Simulation summary

crystal & symmetry & case & functional & result \\
\hline
BeAg2TiS4 & I-42m & -1% uniaxial strain along [100] & DFT-HSE06 & theoretical smallest direct gap 2.296 eV; energy relative to the unstrained cell 0.255 meV/atom; uniaxial stress, positive in tension -0.403 GPa \\
delafossite LuAgO2 & #166 & - & DFT-HSE06 & theoretical band gap 3.51 eV \\
monoclinic KAuCl2 & #12 & - & PET-OMAD-S (machine-learned potential) & volume 37.3 Å³ per atom \\
trigonal Al2NP & #156 & under 5 GPa pressure & DFT-r2SCAN & change in volume -3.719 % \\